DFT results

We ran r2SCAN on trigonal HfZrN2 in No. 156 (remark: doubtful: it includes the strain energy of another functional's geometry) and found that its relative energy taking the P-6m2 atomic ordering with 25% unlike-species pairs as zero is -0.099 meV atom⁻¹.